DFT results

- Cu3CS4 (I-42m), +1% uniaxial strain along [001], other dimensions held: r2SCAN energy relative to the unstrained cell 0.709 meV/atom, uniaxial stress, positive in tension 1.382 GPa
- Co2B (I4/mcm), +2.4% biaxial strain in the (001) plane, other dimensions held: LDA energy relative to the unstrained cell 21.82 meV/atom, mean in-plane stress, positive in tension 16.40 GPa
- α-Li3N, -2% biaxial strain in the (0001) plane: r2SCAN+D4 energy relative to the unstrained cell 4.693 meV/atom, mean in-plane stress, positive in tension -3.664 GPa
- Cd2InSbO6 (R3), +1.5% uniaxial strain along [0001]: MACE-MPA-0 (machine-learned potential) energy relative to the unstrained cell 1.152 meV/atom, uniaxial stress, positive in tension 1.903 GPa
- n-butane (C4H10), -2.4% biaxial strain in the (001) plane: rVV10 energy relative to the unstrained cell 1.142 meV/atom, mean in-plane stress, positive in tension -0.730 GPa
- HfWO5 (C2/m), +1% uniaxial strain along [001]: PET-OMAD-S (machine-learned potential) energy relative to the unstrained cell 0.494 meV/atom, uniaxial stress, positive in tension 1.194 GPa
- PdNi2In (P4/mmm), -1% biaxial strain in the (001) plane: CHGNet 0.3.0 (machine-learned potential) energy relative to the unstrained cell 0.830 meV/atom, mean in-plane stress, positive in tension -0.933 GPa
- Al2Ti2O7 (C2/c), +0.75% uniaxial strain along [001]: r2SCAN energy relative to the unstrained cell 0.196 meV/atom, uniaxial stress, positive in tension 1.096 GPa
- CaCdNb4O12 (C2/m), -1% uniaxial strain along [010]: PBEsol energy relative to the unstrained cell 0.764 meV/atom, uniaxial stress, positive in tension -1.764 GPa
- BaSrAgBi (F-43m), -1% biaxial strain in the (111) plane: r2SCAN0 energy relative to the unstrained cell 1.655 meV/atom, mean in-plane stress, positive in tension -0.606 GPa
- Ge3As2Sb (C2/m), -1.5% biaxial strain in the (001) plane: optPBE-vdW energy relative to the unstrained cell 3.580 meV/atom, mean in-plane stress, positive in tension -1.420 GPa
- CaCo3CuB (P6/mmm), -1.5% biaxial strain in the (0001) plane: PET-OMat-S (machine-learned potential) energy relative to the unstrained cell 3.194 meV/atom, mean in-plane stress, positive in tension -2.708 GPa
- Bi4S3Te3 (Cm), -1.5% biaxial strain in the (0001) plane: PET-OMat-S+D3(BJ) (machine-learned potential) energy relative to the unstrained cell 2.851 meV/atom, mean in-plane stress, positive in tension -1.016 GPa
- InScZnO4 (R3m), +2% biaxial strain in the (0001) plane: PET-OMAD-S (machine-learned potential) energy relative to the unstrained cell 9.063 meV/atom, mean in-plane stress, positive in tension 5.512 GPa
- W (Fd-3m), +2.25% biaxial strain in the (001) plane: GFN1-xTB (tight binding) energy relative to the unstrained cell 8.836 meV/atom, mean in-plane stress, positive in tension 2.790 GPa
- Nb2CSe2 (R-3m), -1% biaxial strain in the (0001) plane: r2SCAN+D3(BJ) energy relative to the unstrained cell 3.314 meV/atom, mean in-plane stress, positive in tension -3.033 GPa
- IrSn2 (Fm-3m), -1.5% biaxial strain in the (110) plane: PET-MAD-S 1.6 (machine-learned potential) energy relative to the unstrained cell 4.587 meV/atom, mean in-plane stress, positive in tension -2.349 GPa
- Pb7SSe5Te (R3m), +3% uniaxial strain along [0001], other dimensions held: PBEsol energy relative to the unstrained cell 5.835 meV/atom, uniaxial stress, positive in tension 2.191 GPa
- Ni3In4Sn (P4mm), +1.5% uniaxial strain along [110]: PBEsol energy relative to the unstrained cell 1.097 meV/atom, uniaxial stress, positive in tension 1.433 GPa
- Mo2O3 (R-3c), -2% uniaxial strain along [11-20]: PET-MAD-S 1.6 (machine-learned potential) energy relative to the unstrained cell 3.072 meV/atom, uniaxial stress, positive in tension -4.849 GPa
- Y2MnZrS6 (R3), +1.6% biaxial strain in the (10-10) plane, other dimensions held: PET-OMat-S (machine-learned potential) energy relative to the unstrained cell 4.829 meV/atom, mean in-plane stress, positive in tension 2.021 GPa
- LiO3 (Imm2), +3.6% shear strain between [010] and [100]: PET-MAD-S 1.6 (machine-learned potential) energy relative to the unstrained cell 0.933 meV/atom, shear stress 0.892 GPa
- WTiIr2O8 (Cmm2), +1% biaxial strain in the (100) plane: r2SCAN (remark: doubtful) energy relative to the unstrained cell 3.518 meV/atom
- CdCr2VO6 (R3), +3% uniaxial strain along [11-20]: MACE-MPA-0 (machine-learned potential) energy relative to the unstrained cell 5.740 meV/atom, uniaxial stress, positive in tension 5.617 GPa
- PrSCl (P4/nmm), +3.6% shear strain between [110] and [001]: MACE-MPA-0+D3(BJ) (machine-learned potential) energy relative to the unstrained cell 3.054 meV/atom, shear stress 1.200 GPa
- NbCoCu4 (F-43m), +3% biaxial strain in the (001) plane: SevenNet-l3i5 (machine-learned potential) energy relative to the unstrained cell 16.00 meV/atom, mean in-plane stress, positive in tension 6.385 GPa
- ordered CdSe0.5Te0.5 (P3m1), +3% biaxial strain in the (11-20) plane, other dimensions held: bond-order (force field) energy relative to the unstrained cell 16.48 meV/atom, mean in-plane stress, positive in tension 2.679 GPa
- MoRuCo (Amm2), -0.5% biaxial strain in the (001) plane: MACE-MPA-0 (machine-learned potential) energy relative to the unstrained cell 0.972 meV/atom, mean in-plane stress, positive in tension -2.316 GPa
- pyrochlore-type La2Zr2O7, -1% biaxial strain in the (001) plane: CHGNet 0.3.0 (machine-learned potential) energy relative to the unstrained cell 2.087 meV/atom, mean in-plane stress, positive in tension -2.320 GPa
- alpha-Ga2O3 (R-3c), -1.2% biaxial strain in the (10-10) plane: GFN1-xTB (tight binding) energy relative to the unstrained cell 1.842 meV/atom, mean in-plane stress, positive in tension -2.454 GPa
- NbPdSi (Pnma), -1.2% biaxial strain in the (010) plane: PBEsol energy relative to the unstrained cell 3.255 meV/atom, mean in-plane stress, positive in tension -3.038 GPa
- Ti3MoAl2 (Cmmm), +3% biaxial strain in the (100) plane, other dimensions held: EAM (force field) energy relative to the unstrained cell 19.52 meV/atom, mean in-plane stress, positive in tension 5.479 GPa